First-principles data

Calculations on a neutral Se atom on As's site in clean GaAs(111)A-2×2 (1.66 nm² cell) with r2SCAN+rVV10 (remark: this method missed its lab check; includes a rearrangement of the surface; may include the trapping of the dopant's carrier) yield a segregation energy from the sixth atomic layer to the second atomic layer (a fourfold site) (negative if favourable) of -0.18 eV.